We ran HSE06 on r2SCAN geometries on an O atom (bonded to 1 In, 1 Ga and 2 Zn at 1.89 to 2.08 Å) in a-InGaZnO4 (cooling rate 3 K/ps) (defect-free, melt-quenched sample 5) (remark: such values missed their lab check; a learned potential made the glass) and found that its quadrupole coupling C_Q of ¹⁷O is 3.59 MHz.
When coherently strained Co on Ag(111) is calculated with GGA-PBEsol (remark: the same calculation in r2SCAN+rVV10 missed its lab check on wetting), the energy per atom to add monolayer 1 from the unstrained bulk metal (negative if it wets) is 1.58 eV, the energy per atom to add monolayer 2 from the unstrained bulk metal is 0.12 eV, the energy per atom to add monolayer 3 from the unstrained bulk metal is 0.51 eV, the change in surface energy from the first monolayer, against the bulk metal is 3.55 J/m², the binding energy per atom of the first monolayer against free atoms (positive if bound) is 4.24 eV and the energy per atom to bury the first monolayer under the substrate's top layer is -0.45 eV.
We ran harmonic transition-state theory on r2SCAN+rVV10//rev-vdW-DF2 on Al(CH3)3Cl(a) → Al(CH3)3(a) + Cl(a) on the W(110) facet (remark: the same calculation in rev-vdW-DF2 missed its lab check on barriers; a bond is so stretched that an adsorbate may be little more than its pieces; the barrier may be far too high, as the path may not begin at the reactant's lowest pose; further bonds break past the saddle) and found that its log10 of the forward rate constant in s⁻¹ (200 °C) is -3.4, its log10 of the forward rate constant in s⁻¹ (300 °C) is -0.3 and its log10 of the forward rate constant in s⁻¹ (400 °C) is 1.8.
When NbCl5 on partially silylated alpha-cristobalite SiO2(101) with 2.4 OSiMe3 and 2.4 OH per nm² (associative (non-dissociative) adsorption at 0.61 nm⁻²) is calculated with r2SCAN+rVV10 (remark: distant slab atoms move, so it may depend on the cell's size; one of several forms of this termination), the deformation energy of the surface is 0.67 eV, the deformation energy of the adsorbate is 0.33 eV, the interaction energy of the deformed adsorbate and surface is -1.84 eV, the nonlocal dispersion term of the adsorption energy is -0.77 eV, the zero-point energy change on adsorption is 0.03 eV and the highest harmonic wavenumber of the adsorbate is 413 cm-1.
When an inhibitor layer of benzoic acid (bound by PhCOOH + OH* → C7H5O2* + H2O) on non-crystalline Al2O3 with 7.2 surface OH groups per square nanometer (slab cell with a surface area of 1.11 nm²) is calculated with optB88-vdW//r2SCAN+rVV10 (remark: r2SCAN+rVV10 missed its lab check on layers' densities and losses; one patch of a glass that a learned potential made; the slab has a lower form), the saturation coverage (until sites run out or further molecules gain over 1.0 eV less than the first) is 4.5 molecules per nm².
When a C atom (bonded to 2 C and N; one of 2 alike) of intact adsorbed benzotriazole on bare, unpassivated (001) surface of the C54 polymorph of TiSi2 (adsorbed at an areal density of 0.64/nm²) is calculated with r2SCAN on r2SCAN+rVV10 geometries (remark: the thin slab distorts; the surface is metastable, as it has a lower form), the Bader charge of C (ground state) is 0.43 e, the Bader charge of C (with the core hole, counting its charge) is -0.86 e, the adsorbate's gain of Bader electrons with the core hole (which overstates the charge transfer) is 0.70 and the range of the initial-state C 1s shifts over the like atoms (highest less lowest) is 0.09 eV.
When a titanium atom occupying a carbon lattice site in β-SiC (charge state +2, Ti relaxed off-center, resembling an interstitial–vacancy pair) is calculated with PBEsol (partly with r2SCAN force constants) + T-matrix (remark: not checked against measurements; the defect's scattering is probably a little low; a weak resonance can come from the cell's size; from a small supercell, whose images affect the defect strongly), the resonant phonon-scattering frequency is 5.1 THz.
When Si–O bond cleavage in Si(OH)3-OZr(OH)3 (zirconium silicate cluster model) by H3PO4 in aqueous solution (3 additional explicit water molecules, 1 M etchant, associative mechanism) is calculated with ωB97M-V/SMD//B3LYP-D4 (remark: this method missed its lab check; the metal has fewer neighbors than in many solids, so may react far more easily than its film; the metal may hold too few waters; forms with a further bridge, which can be much lower, were left out), the gas-phase electronic part of the Gibbs energy barrier at 25 °C is 87.5 kJ/mol, the continuum solvation part of the Gibbs energy barrier at 25 °C is -20.1 kJ/mol, the zero-point part of the Gibbs energy barrier at 25 °C is -2.7 kJ/mol, the thermal enthalpy part of the Gibbs energy barrier at 25 °C is -2.8 kJ/mol and the entropic (-TΔS) part of the Gibbs energy barrier at 25 °C is 6.9 kJ/mol.